DFT results

[optB88-vdW] MgHgSe2 (space group C2/c): computed Eg = 1.29 eV